Calculated properties

LAK gives EuCdGeS4 in #40 an E_f of -1.16 eV/atom.